Calculated properties

WC run on Ru2NiAl3 (110) [P4/mmm], 8.4 Å slab (remark: doubtful: it includes the strain energy of another functional's geometry) finished: surface energy = 2.41 J/m²